Relaxed structures from a DFT study of C on Si's site at the C core of the basal 30° Shockley partial in SiC (P63mc)

They can include metastable forms and reference structures, such as a clean host or a free molecule. Learned potentials proposed many of the starting structures, and made any amorphous part.

The defect in the dipole's cell (C449Si447, charge -2), relaxed in r2SCAN:
896
Lattice="19.1785 -20.1684 -0.681 18.2296 20.1684 0.7312 0 0 12.3107" pbc="T T T"
Si 17.102 0.303 0.034
Si 20.812 -2.199 0.139
C 15.348 -0.335 0.087
C 17.268 -17.958 0.192
Si 20.841 -17.335 0.194
C 20.887 -15.443 0.248
C 20.897 -5.353 0.247
Si 19.101 -4.727 0.236
C 19.051 -2.834 0.166
C 24.433 -2.8 0.189
Si 15.458 -2.215 0.201
Si 26.208 -2.138 0.199
C 10.445 -0.301 0.203
C 15.551 -15.435 0.287
Si 19.115 -14.81 0.26
C 19.14 -12.914 0.292
C 24.498 -12.923 0.313
Si 15.584 -12.285 0.327
Si 20.926 -12.29 0.292
C 15.592 -10.402 0.327
C 20.932 -10.398 0.304
Si 17.367 -9.768 0.305
Si 22.714 -9.763 0.324
C 17.36 -7.877 0.289
C 22.707 -7.861 0.319
Si 15.577 -7.25 0.305
Si 20.917 -7.243 0.287
C 15.555 -5.371 0.279
Si 13.768 -4.73 0.322
Si 24.473 -4.697 0.281
C 13.715 -2.849 0.288
C 13.805 -12.903 0.366
C 10.259 -10.387 0.429
C 26.287 -10.405 0.383
Si 12.037 -9.764 0.379
Si 28.071 -9.774 0.448
C 12.035 -7.885 0.361
Si 10.26 -7.258 0.416
Si 26.286 -7.214 0.392
C 10.264 -5.388 0.419
C 26.282 -5.301 0.36
Si 10.325 -2.189 0.379
C 28.067 -7.859 0.476
Si 8.511 -4.733 0.5
Si 29.896 -4.702 0.543
C 8.539 -2.842 0.549
C 31.674 -5.354 0.596
C 29.94 -2.803 0.604
Si 5.026 -2.211 0.647
C 3.235 -2.839 0.664
Si 31.754 -2.194 0.69
C 5.109 -0.319 0.74
Si 8.749 0.306 0.691
C 31.879 -0.298 0.837
Si 3.351 0.312 0.771
Si 35.423 0.32 0.838
Si 30.141 0.343 0.911
C 3.43 2.203 0.871
Si 7.046 2.801 0.938
C 8.825 2.169 0.996
C 30.201 2.242 1.027
Si 33.74 2.845 0.962
C 7.08 4.698 0.993
Si 5.301 5.341 0.962
Si 7.112 7.855 1.038
Si 28.479 2.973 1.143
Si 10.694 5.263 1.108
Si 32.017 5.376 1.071
C 10.688 7.194 1.116
C 12.474 4.598 1.216
C 28.49 4.828 1.164
Si 26.709 5.424 1.242
C 26.709 7.3 1.233
Si 12.468 7.834 1.196
Si 28.488 7.911 1.174
C 12.463 9.743 1.211
Si 24.93 10.41 1.228
C 24.934 12.291 1.223
Si 12.473 12.917 1.246
C 24.998 2.253 1.317
Si 12.492 2.628 1.304
C 23.182 4.754 1.322
Si 16.069 5.335 1.321
Si 21.402 5.373 1.342
C 16.052 7.237 1.277
C 21.385 7.266 1.308
Si 17.825 7.87 1.301
Si 23.154 7.901 1.284
C 17.818 9.761 1.29
C 23.152 9.781 1.266
Si 14.246 10.379 1.258
Si 19.597 10.398 1.291
C 14.253 12.284 1.279
C 19.605 12.292 1.299
Si 17.829 12.912 1.307
Si 23.166 12.92 1.269
C 17.855 14.803 1.339
C 23.185 14.802 1.299
Si 16.084 15.435 1.338
Si 21.422 15.438 1.336
Si 25.071 0.353 1.439
C 14.335 2.152 1.417
C 19.704 2.214 1.428
Si 17.908 2.828 1.426
Si 23.221 2.865 1.373
C 17.863 4.721 1.355
C 16.134 17.332 1.4
Si 17.927 17.963 1.417
C 23.343 -0.297 1.529
Si 19.795 0.317 1.535
C 18.002 19.858 1.496
C 18.051 -0.324 1.574
Si 14.408 0.244 1.637
C 19.932 -17.96 1.718
Si 18.169 -17.33 1.738
C 16.387 -2.849 1.738
C 21.731 -2.823 1.7
Si 18.138 -2.21 1.691
Si 23.499 -2.181 1.692
C 18.214 -15.44 1.794
Si 16.446 -14.805 1.825
Si 21.792 -14.815 1.797
C 21.817 -12.915 1.829
Si 18.251 -12.289 1.836
C 18.26 -10.403 1.841
Si 20.038 -9.767 1.84
C 20.031 -7.872 1.828
Si 18.246 -7.251 1.821
C 18.226 -5.365 1.787
C 23.583 -5.335 1.822
Si 16.435 -4.736 1.8
Si 21.781 -4.717 1.78
C 27.207 -2.722 1.819
C 16.47 -12.913 1.856
Si 12.923 -12.271 1.916
Si 23.606 -12.294 1.85
C 12.928 -10.397 1.909
C 23.609 -10.395 1.869
Si 14.703 -9.768 1.871
Si 25.394 -9.762 1.913
C 14.698 -7.883 1.853
C 25.388 -7.849 1.92
Si 12.916 -7.258 1.89
Si 23.598 -7.231 1.863
C 12.904 -5.384 1.881
Si 27.192 -4.656 1.905
Si 12.861 -2.218 1.875
C 12.79 -0.445 1.9
Si 9.367 -9.763 1.974
C 9.368 -7.889 1.96
Si 7.599 -7.256 2.019
Si 28.967 -7.229 2.032
C 7.611 -5.381 2.04
Si 11.127 -4.74 1.951
C 11.096 -2.848 1.972
C 28.977 -5.32 2.051
Si 5.853 -4.735 2.105
Si 7.687 -2.228 2.125
Si 29.052 -2.161 2.145
Si 32.583 -4.726 2.159
C 5.891 -2.845 2.165
C 32.632 -2.828 2.227
Si 2.36 -2.206 2.213
C 7.82 -0.339 2.232
Si 34.433 -2.203 2.265
C 2.43 -0.312 2.288
Si 0.676 0.318 2.313
Si 6.038 0.295 2.289
Si 27.634 0.55 2.349
C 34.519 -0.307 2.364
Si 32.762 0.328 2.402
C 6.12 2.186 2.445
Si 4.346 2.821 2.43
C 29.273 -0.294 2.456
C 32.843 2.218 2.496
C 4.39 4.717 2.486
Si 9.784 2.718 2.617
Si 31.092 2.862 2.567
C 9.788 4.643 2.623
C 31.124 4.75 2.616
Si 8.001 5.304 2.556
C 8.006 7.221 2.582
Si 9.794 7.836 2.646
C 27.619 2.369 2.707
Si 29.369 5.421 2.695
C 13.367 7.2 2.742
C 29.376 7.296 2.705
C 9.787 9.749 2.675
Si 11.569 10.383 2.74
Si 25.85 2.919 2.826
C 25.827 4.792 2.799
Si 13.378 5.276 2.767
Si 24.053 5.399 2.845
C 18.721 7.253 2.846
C 24.044 7.284 2.821
Si 15.146 7.847 2.801
Si 20.492 7.884 2.844
Si 25.818 7.91 2.778
C 15.141 9.747 2.802
C 20.487 9.771 2.828
C 25.818 9.783 2.759
Si 16.923 10.386 2.826
Si 22.264 10.408 2.809
C 11.57 12.295 2.769
C 16.932 12.286 2.84
C 22.272 12.295 2.81
Si 15.153 12.91 2.828
Si 20.5 12.918 2.838
C 11.593 2.094 2.879
C 22.357 2.23 2.931
Si 15.226 2.794 2.936
C 15.186 4.694 2.856
C 20.527 4.736 2.892
Si 18.741 5.356 2.886
C 15.179 14.804 2.86
C 20.522 14.804 2.868
Si 18.755 15.436 2.886
C 18.801 17.33 2.944
C 26.054 -0.247 2.993
Si 22.443 0.335 3.048
C 17.041 2.2 2.976
Si 20.573 2.845 2.952
C 20.701 -0.311 3.095
Si 17.162 0.302 3.105
C 19.052 -2.835 3.244
Si 20.811 -2.199 3.217
C 15.453 -0.344 3.16
C 17.268 -17.957 3.268
Si 20.837 -17.334 3.271
C 20.885 -15.442 3.326
Si 19.113 -14.809 3.338
C 20.898 -5.354 3.326
Si 19.103 -4.728 3.314
C 24.448 -2.787 3.266
Si 15.497 -2.226 3.28
Si 26.235 -2.118 3.283
Si 11.832 0.196 3.29
C 15.551 -15.435 3.363
C 13.806 -12.904 3.443
C 19.139 -12.914 3.37
C 24.498 -12.923 3.391
Si 15.585 -12.287 3.403
Si 20.925 -12.29 3.37
C 15.594 -10.406 3.403
C 20.932 -10.398 3.382
Si 17.371 -9.773 3.383
Si 22.714 -9.764 3.402
C 12.036 -7.896 3.439
C 17.368 -7.885 3.366
C 22.707 -7.862 3.397
Si 15.588 -7.265 3.383
Si 20.918 -7.244 3.365
C 15.577 -5.392 3.357
C 26.284 -5.3 3.436
Si 13.796 -4.773 3.407
Si 24.479 -4.69 3.359
C 13.776 -2.92 3.38
C 10.257 -10.389 3.506
C 26.287 -10.404 3.46
Si 12.038 -9.771 3.455
Si 28.072 -9.774 3.524
Si 10.257 -7.279 3.488
Si 26.286 -7.214 3.469
C 10.253 -5.419 3.494
C 28.068 -7.858 3.552
Si 8.487 -4.776 3.587
Si 29.895 -4.703 3.626
Si 10.249 -2.316 3.6
C 31.673 -5.354 3.674
C 8.483 -2.91 3.651
C 3.225 -2.841 3.737
C 29.936 -2.805 3.695
Si 5.012 -2.214 3.721
Si 31.749 -2.189 3.775
C 5.083 -0.321 3.797
Si 3.334 0.312 3.836
C 31.86 -0.295 3.934
Si 8.61 0.256 3.876
Si 35.423 0.32 3.913
C 3.424 2.204 3.947
Si 30.102 0.351 4.007
Si 7.04 2.797 4.024
Si 33.739 2.846 4.038
Si 5.301 5.34 4.042
C 8.812 2.139 4.088
C 30.204 2.24 4.111
C 7.08 4.695 4.073
Si 32.018 5.375 4.148
Si 7.112 7.856 4.116
C 10.233 -0.517 4.175
Si 28.473 2.929 4.23
C 28.485 4.803 4.246
Si 10.697 5.283 4.189
C 10.689 7.205 4.195
C 12.498 4.669 4.311
Si 26.711 5.418 4.32
C 26.709 7.296 4.31
Si 12.472 7.834 4.269
Si 28.487 7.911 4.251
C 12.465 9.743 4.286
C 23.152 9.78 4.342
Si 14.248 10.38 4.334
Si 24.93 10.409 4.304
C 24.935 12.29 4.297
Si 12.473 12.917 4.323
Si 23.165 12.918 4.344
C 24.997 2.262 4.392
Si 12.527 2.764 4.394
Si 23.221 2.866 4.449
C 17.863 4.722 4.432
C 23.181 4.755 4.4
Si 16.068 5.335 4.394
Si 21.401 5.373 4.419
C 16.049 7.237 4.353
C 21.384 7.266 4.386
Si 17.824 7.869 4.377
Si 23.153 7.9 4.361
C 17.818 9.761 4.367
Si 19.597 10.398 4.368
C 14.254 12.285 4.357
C 19.605 12.292 4.376
Si 17.83 12.912 4.384
C 17.855 14.803 4.415
C 23.181 14.798 4.372
Si 16.084 15.435 4.415
Si 21.419 15.436 4.411
Si 25.11 0.37 4.5
C 14.357 2.177 4.487
C 19.708 2.215 4.508
Si 17.913 2.83 4.502
C 16.134 17.331 4.476
Si 17.926 17.963 4.492
C 23.361 -0.288 4.591
Si 19.806 0.319 4.623
C 18.001 19.858 4.569
C 18.07 -0.321 4.67
Si 14.543 0.276 4.665
C 19.928 -17.959 4.796
Si 18.166 -17.33 4.816
C 16.405 -2.851 4.827
C 21.733 -2.819 4.777
Si 18.151 -2.208 4.776
Si 23.503 -2.173 4.766
C 12.861 -0.382 4.797
C 18.213 -15.44 4.872
Si 16.445 -14.805 4.903
Si 21.789 -14.812 4.876
C 16.469 -12.913 4.935
C 21.815 -12.913 4.907
Si 18.251 -12.29 4.914
Si 23.606 -12.295 4.929
C 18.26 -10.404 4.921
C 23.609 -10.396 4.948
Si 14.709 -9.777 4.949
Si 20.039 -9.768 4.918
C 14.711 -7.9 4.932
C 20.033 -7.873 4.906
Si 18.249 -7.252 4.899
Si 23.598 -7.23 4.939
C 18.231 -5.367 4.867
C 23.584 -5.334 4.897
Si 16.443 -4.739 4.88
Si 21.782 -4.715 4.857
C 27.198 -2.732 4.9
Si 12.89 -2.272 4.898
Si 12.924 -12.273 4.993
C 12.93 -10.399 4.988
Si 25.394 -9.762 4.99
C 9.366 -7.896 5.04
C 25.389 -7.847 4.997
Si 12.932 -7.291 4.971
C 12.933 -5.437 4.96
Si 11.161 -4.839 5.02
Si 27.189 -4.66 4.983
C 11.178 -3.017 5.022
Si 9.366 -9.768 5.054
Si 7.594 -7.268 5.102
Si 28.966 -7.23 5.11
C 7.596 -5.4 5.127
C 28.974 -5.324 5.129
Si 5.838 -4.747 5.185
Si 32.585 -4.727 5.235
C 5.849 -2.864 5.246
Si 7.618 -2.239 5.208
Si 29.022 -2.149 5.224
C 32.638 -2.83 5.303
Si 2.355 -2.207 5.29
Si 34.436 -2.203 5.342
C 7.626 -0.354 5.327
C 2.422 -0.312 5.362
C 34.528 -0.308 5.44
Si 0.67 0.318 5.389
Si 5.94 0.299 5.379
C 29.161 -0.263 5.517
Si 32.775 0.33 5.471
C 6.096 2.189 5.524
Si 4.334 2.829 5.509
C 32.848 2.22 5.574
Si 31.096 2.864 5.641
C 4.385 4.721 5.564
Si 8.004 5.303 5.634
Si 9.799 2.72 5.685
C 9.794 4.647 5.697
C 31.126 4.751 5.693
C 8.007 7.221 5.66
Si 9.793 7.842 5.724
C 27.59 2.373 5.78
Si 29.371 5.423 5.765
C 13.373 7.224 5.826
C 29.376 7.297 5.779
C 9.787 9.753 5.753
C 25.816 9.781 5.836
Si 11.571 10.383 5.817
C 11.571 12.295 5.847
C 10.256 -0.526 5.913
C 11.639 2.147 5.935
Si 25.836 2.93 5.901
C 15.189 4.707 5.937
C 25.821 4.799 5.879
Si 13.39 5.316 5.858
Si 24.049 5.402 5.923
C 18.72 7.253 5.924
C 24.041 7.286 5.899
Si 15.151 7.856 5.88
Si 20.492 7.884 5.922
Si 25.817 7.908 5.854
C 15.144 9.753 5.88
C 20.487 9.771 5.906
Si 16.925 10.389 5.904
Si 22.264 10.406 5.886
C 16.933 12.288 5.918
C 22.272 12.294 5.887
Si 15.155 12.91 5.906
Si 20.5 12.917 5.915
C 15.181 14.804 5.938
C 20.52 14.803 5.945
C 25.947 -0.285 6.049
C 22.36 2.231 6.011
Si 15.233 2.812 6.018
Si 20.575 2.846 6.033
C 20.527 4.736 5.971
Si 18.74 5.356 5.965
Si 18.754 15.436 5.964
C 18.797 17.33 6.021
Si 22.455 0.336 6.122
Si 27.589 0.554 6.144
C 17.04 2.204 6.055
C 15.428 -0.334 6.247
C 20.71 -0.31 6.18
Si 11.882 0.249 6.21
Si 17.157 0.307 6.189
C 17.268 -17.958 6.347
Si 20.831 -17.331 6.349
C 19.055 -2.832 6.33
C 24.432 -2.8 6.345
Si 20.816 -2.198 6.299
C 15.551 -15.435 6.442
C 20.882 -15.439 6.404
Si 19.112 -14.808 6.416
C 19.139 -12.913 6.448
Si 20.924 -12.289 6.448
C 17.367 -7.882 6.445
Si 20.918 -7.243 6.443
C 15.573 -5.381 6.437
C 20.899 -5.353 6.404
Si 19.104 -4.726 6.395
Si 24.473 -4.696 6.437
C 13.767 -2.878 6.444
Si 15.502 -2.22 6.357
Si 26.207 -2.137 6.355
C 13.805 -12.905 6.523
C 24.5 -12.926 6.468
Si 15.584 -12.288 6.483
C 15.594 -10.407 6.485
C 20.932 -10.397 6.46
C 26.287 -10.404 6.538
Si 12.038 -9.774 6.537
Si 17.37 -9.771 6.461
Si 22.714 -9.763 6.48
C 12.037 -7.899 6.522
C 22.707 -7.861 6.475
Si 15.586 -7.26 6.461
Si 26.285 -7.214 6.547
C 26.281 -5.3 6.516
Si 13.791 -4.761 6.477
Si 10.273 -2.322 6.505
C 10.257 -10.391 6.585
Si 28.071 -9.772 6.603
C 28.067 -7.857 6.631
Si 10.255 -7.288 6.573
C 10.252 -5.432 6.572
Si 8.49 -4.775 6.656
Si 29.896 -4.702 6.699
C 8.494 -2.901 6.701
C 31.674 -5.354 6.751
C 3.213 -2.845 6.818
C 29.941 -2.803 6.76
Si 4.993 -2.216 6.803
Si 31.755 -2.194 6.845
Si 8.699 0.208 6.827
C 5.032 -0.323 6.889
Si 3.307 0.315 6.923
C 31.88 -0.298 6.992
Si 35.422 0.32 6.994
C 3.414 2.207 7.025
Si 30.142 0.344 7.067
C 8.843 2.107 7.146
Si 7.052 2.774 7.091
Si 33.739 2.845 7.118
C 7.087 4.682 7.147
Si 5.304 5.335 7.118
C 30.202 2.242 7.182
Si 32.016 5.375 7.227
Si 7.112 7.857 7.193
Si 28.479 2.972 7.299
C 28.49 4.828 7.32
Si 10.696 5.292 7.267
C 10.688 7.212 7.272
Si 28.487 7.908 7.33
C 12.499 4.691 7.391
Si 26.709 5.423 7.397
C 16.05 7.242 7.433
C 26.707 7.299 7.388
Si 12.472 7.843 7.352
Si 23.153 7.9 7.44
C 12.465 9.748 7.366
C 17.818 9.763 7.445
C 23.15 9.779 7.421
Si 14.249 10.383 7.413
Si 19.597 10.399 7.446
Si 24.929 10.405 7.384
C 14.255 12.287 7.435
C 24.932 12.284 7.38
Si 12.474 12.917 7.401
Si 23.163 12.914 7.425
C 24.998 2.253 7.473
Si 12.527 2.792 7.471
Si 23.221 2.866 7.53
C 17.862 4.724 7.512
C 23.181 4.754 7.479
Si 16.069 5.342 7.476
Si 21.401 5.373 7.498
C 21.383 7.265 7.464
Si 17.825 7.872 7.456
C 19.606 12.293 7.454
Si 17.83 12.913 7.462
C 17.855 14.803 7.494
C 23.175 14.793 7.454
Si 16.084 15.436 7.493
Si 21.414 15.433 7.491
Si 25.072 0.353 7.596
C 14.347 2.192 7.565
C 19.703 2.216 7.587
Si 17.908 2.831 7.584
C 16.133 17.332 7.555
Si 17.926 17.963 7.572
C 23.344 -0.297 7.689
Si 14.477 0.294 7.743
Si 19.794 0.32 7.704
C 18.002 19.859 7.652
C 12.748 -0.354 7.806
C 18.044 -0.318 7.756
C 19.928 -17.959 7.876
Si 18.167 -17.329 7.895
C 18.213 -15.439 7.95
C 18.224 -5.362 7.945
Si 21.781 -4.717 7.937
C 16.387 -2.837 7.913
C 21.732 -2.822 7.86
Si 18.141 -2.206 7.858
Si 23.5 -2.181 7.85
Si 16.446 -14.805 7.981
Si 21.79 -14.813 7.952
C 16.47 -12.913 8.014
C 21.816 -12.913 7.984
Si 18.251 -12.288 7.993
Si 23.606 -12.296 8.005
C 18.259 -10.401 8
C 23.609 -10.396 8.025
Si 14.705 -9.771 8.027
Si 20.038 -9.766 7.997
C 14.703 -7.887 8.009
C 20.031 -7.87 7.984
Si 12.924 -7.266 8.047
Si 18.245 -7.248 7.978
Si 23.598 -7.23 8.019
C 12.919 -5.395 8.035
C 23.583 -5.334 7.979
Si 16.435 -4.729 7.962
C 11.127 -2.925 8.05
C 27.208 -2.722 7.974
Si 12.843 -2.235 7.958
Si 12.924 -12.272 8.073
C 12.929 -10.398 8.068
Si 9.366 -9.767 8.134
Si 25.394 -9.762 8.068
C 9.365 -7.895 8.123
C 25.388 -7.848 8.076
Si 11.142 -4.782 8.081
Si 27.192 -4.656 8.06
Si 7.594 -7.265 8.18
Si 28.967 -7.228 8.188
C 7.599 -5.396 8.201
C 28.977 -5.32 8.206
Si 5.842 -4.743 8.259
Si 32.583 -4.726 8.314
C 5.861 -2.859 8.313
Si 7.643 -2.232 8.27
Si 29.052 -2.161 8.3
C 7.674 -0.353 8.34
C 32.633 -2.827 8.383
Si 2.355 -2.207 8.373
Si 34.434 -2.203 8.422
Si 5.965 0.294 8.423
C 2.421 -0.312 8.455
C 34.521 -0.307 8.522
Si 0.671 0.318 8.475
Si 27.635 0.55 8.505
C 29.274 -0.294 8.611
Si 32.763 0.328 8.558
C 6.101 2.185 8.592
Si 4.338 2.825 8.581
C 4.386 4.719 8.64
C 32.844 2.218 8.652
Si 9.786 2.72 8.748
Si 31.092 2.861 8.723
Si 8.001 5.304 8.708
C 8.005 7.222 8.736
C 9.787 4.65 8.768
C 31.124 4.75 8.772
Si 9.792 7.843 8.802
C 9.787 9.753 8.831
C 27.62 2.369 8.862
Si 13.385 5.316 8.944
Si 29.369 5.421 8.851
C 13.372 7.224 8.909
C 29.376 7.296 8.861
Si 25.817 7.909 8.934
C 25.816 9.781 8.916
Si 11.57 10.385 8.897
C 11.571 12.296 8.925
C 11.617 2.169 8.985
Si 25.851 2.919 8.982
C 15.185 4.711 9.017
C 20.525 4.736 9.049
C 25.827 4.792 8.955
Si 18.739 5.357 9.044
Si 24.053 5.399 9.001
C 18.72 7.253 9.003
C 24.043 7.284 8.977
Si 15.151 7.857 8.961
Si 20.492 7.884 9
C 15.144 9.754 8.958
C 20.487 9.771 8.984
Si 16.925 10.39 8.982
Si 22.264 10.407 8.965
C 16.933 12.289 8.996
C 22.271 12.294 8.968
Si 15.154 12.911 8.984
Si 20.5 12.917 8.995
C 15.18 14.805 9.016
C 20.521 14.803 9.027
Si 18.754 15.436 9.044
C 26.056 -0.247 9.149
C 17.027 2.206 9.135
C 22.354 2.23 9.088
Si 15.224 2.817 9.103
Si 20.57 2.846 9.111
C 18.797 17.33 9.102
Si 22.441 0.335 9.207
C 10.172 -0.491 9.306
C 15.339 -0.316 9.34
C 20.697 -0.311 9.258
Si 11.749 0.276 9.254
Si 17.107 0.311 9.275
C 17.268 -17.958 9.425
Si 20.838 -17.334 9.427
C 19.049 -2.832 9.407
C 24.45 -2.787 9.422
Si 15.465 -2.202 9.442
Si 20.81 -2.198 9.377
Si 26.236 -2.118 9.439
C 15.551 -15.435 9.52
C 20.885 -15.442 9.481
Si 19.113 -14.809 9.493
C 19.14 -12.913 9.526
C 24.498 -12.924 9.546
Si 20.925 -12.289 9.525
C 20.931 -10.397 9.538
Si 17.367 -9.767 9.539
C 17.359 -7.874 9.522
Si 15.576 -7.248 9.539
Si 20.917 -7.242 9.522
C 15.554 -5.363 9.514
C 20.896 -5.353 9.483
Si 19.101 -4.725 9.473
Si 24.479 -4.69 9.514
C 13.714 -2.816 9.531
C 13.806 -12.904 9.6
Si 15.584 -12.285 9.561
C 15.592 -10.403 9.562
C 26.287 -10.404 9.616
Si 12.037 -9.766 9.613
Si 22.714 -9.763 9.557
C 12.035 -7.888 9.596
C 22.706 -7.862 9.553
Si 10.257 -7.266 9.646
Si 26.286 -7.214 9.624
C 10.256 -5.401 9.643
C 26.284 -5.3 9.591
Si 13.767 -4.722 9.562
Si 10.234 -2.252 9.577
C 10.258 -10.386 9.664
Si 28.072 -9.774 9.681
C 28.068 -7.858 9.708
Si 8.488 -4.761 9.731
C 31.673 -5.354 9.829
Si 29.895 -4.703 9.781
C 8.482 -2.899 9.775
C 29.936 -2.805 9.85
C 3.228 -2.841 9.897
Si 5.017 -2.214 9.879
Si 31.749 -2.19 9.93
Si 8.66 0.24 9.891
C 5.088 -0.322 9.971
Si 3.339 0.312 10.004
C 31.86 -0.295 10.089
Si 35.425 0.32 10.072
C 3.425 2.204 10.103
Si 30.102 0.351 10.162
C 8.814 2.132 10.21
Si 7.043 2.789 10.161
Si 33.74 2.845 10.195
C 7.08 4.692 10.223
Si 5.301 5.339 10.194
C 30.204 2.24 10.266
Si 10.69 5.288 10.34
Si 32.018 5.376 10.304
C 10.687 7.208 10.349
Si 7.111 7.856 10.27
Si 28.474 2.929 10.386
C 28.485 4.803 10.402
Si 12.47 7.839 10.433
Si 28.487 7.912 10.408
C 12.465 9.746 10.445
C 24.997 2.262 10.547
Si 12.505 2.768 10.533
C 12.485 4.673 10.473
Si 26.711 5.418 10.475
C 16.05 7.239 10.512
C 21.384 7.266 10.541
C 26.709 7.297 10.466
Si 17.824 7.871 10.535
Si 23.154 7.901 10.517
C 17.818 9.762 10.523
C 23.152 9.78 10.499
Si 14.248 10.382 10.491
Si 19.597 10.398 10.525
Si 24.93 10.41 10.463
C 14.254 12.286 10.513
C 19.605 12.292 10.533
C 24.935 12.291 10.46
Si 12.473 12.917 10.479
Si 17.83 12.913 10.541
Si 23.166 12.918 10.503
C 23.182 14.799 10.534
C 14.331 2.209 10.649
Si 23.221 2.867 10.604
C 17.86 4.722 10.591
C 23.181 4.755 10.555
Si 16.067 5.338 10.558
Si 21.402 5.373 10.575
C 17.855 14.803 10.573
Si 16.085 15.435 10.571
Si 21.42 15.436 10.57
C 16.134 17.331 10.633
C 23.363 -0.288 10.746
Si 25.111 0.37 10.656
C 19.698 2.215 10.665
Si 17.902 2.83 10.665
Si 17.927 17.963 10.651
C 18.003 19.858 10.732
C 18.029 -0.32 10.823
Si 19.782 0.318 10.777
C 21.735 -2.82 10.932
Si 18.13 -2.208 10.931
Si 23.504 -2.174 10.921
Si 14.384 0.325 10.877
C 19.933 -17.96 10.953
Si 18.169 -17.331 10.973
C 18.214 -15.44 11.027
Si 21.792 -14.814 11.03
C 18.22 -5.362 11.022
Si 16.428 -4.728 11.038
Si 21.783 -4.715 11.013
C 16.376 -2.839 10.98
C 12.572 -0.234 10.999
Si 16.446 -14.805 11.059
C 16.47 -12.912 11.091
C 21.816 -12.914 11.062
Si 12.924 -12.269 11.149
Si 18.251 -12.288 11.07
Si 23.606 -12.294 11.083
C 12.928 -10.394 11.144
C 18.259 -10.4 11.076
C 23.609 -10.395 11.102
Si 14.703 -9.766 11.104
Si 20.037 -9.766 11.074
Si 25.394 -9.762 11.146
C 14.698 -7.882 11.086
C 20.029 -7.87 11.062
Si 12.92 -7.257 11.122
Si 18.243 -7.247 11.056
Si 23.598 -7.23 11.094
C 12.907 -5.386 11.11
C 23.584 -5.335 11.052
Si 27.189 -4.66 11.139
C 11.1 -2.901 11.138
C 27.199 -2.732 11.055
Si 12.79 -2.17 11.084
Si 9.368 -9.758 11.211
C 9.37 -7.881 11.199
C 25.389 -7.848 11.153
Si 11.134 -4.757 11.167
Si 7.599 -7.254 11.26
Si 28.966 -7.23 11.266
C 7.61 -5.38 11.286
C 28.974 -5.324 11.285
Si 5.851 -4.736 11.339
Si 32.585 -4.727 11.391
C 5.881 -2.85 11.399
Si 7.668 -2.221 11.35
Si 29.023 -2.15 11.379
C 32.638 -2.831 11.459
Si 2.364 -2.206 11.45
Si 34.436 -2.203 11.498
C 2.438 -0.312 11.531
C 7.757 -0.339 11.462
Si 6.018 0.297 11.522
C 34.527 -0.308 11.596
Si 0.679 0.317 11.551
Si 32.775 0.329 11.627
C 29.161 -0.263 11.672
C 6.115 2.189 11.675
C 32.847 2.219 11.729
Si 4.346 2.823 11.661
C 4.389 4.718 11.718
Si 9.762 2.718 11.806
Si 31.096 2.864 11.797
C 9.789 4.642 11.843
C 31.126 4.751 11.848
Si 7.999 5.302 11.785
C 8.006 7.22 11.814
C 11.498 0.41 11.933
C 27.59 2.373 11.935
Si 29.371 5.424 11.92
C 29.377 7.298 11.935
Si 9.793 7.837 11.881
C 9.787 9.75 11.91
C 11.556 1.986 11.999
C 25.821 4.799 12.034
Si 13.377 5.291 12.023
C 13.369 7.21 11.987
Si 15.147 7.85 12.039
Si 25.818 7.911 12.01
C 15.142 9.75 12.036
C 25.819 9.785 11.993
Si 11.569 10.383 11.975
Si 22.265 10.408 12.043
C 11.57 12.295 12.003
C 22.272 12.296 12.045
Si 25.836 2.93 12.056
C 15.183 4.703 12.098
C 20.527 4.735 12.125
Si 18.741 5.356 12.121
Si 24.05 5.403 12.078
C 18.721 7.253 12.08
C 24.043 7.287 12.054
Si 20.493 7.884 12.078
C 20.487 9.771 12.062
Si 16.923 10.388 12.059
C 16.932 12.287 12.074
Si 15.154 12.909 12.062
Si 20.5 12.918 12.072
C 15.18 14.803 12.094
C 20.523 14.805 12.104
Si 18.756 15.436 12.121
C 25.948 -0.285 12.204
C 17.023 2.201 12.213
C 22.358 2.23 12.164
Si 15.214 2.806 12.191
Si 20.573 2.845 12.186
C 18.802 17.331 12.179
C 20.705 -0.312 12.324
Si 22.452 0.335 12.272
Si 27.589 0.554 12.298
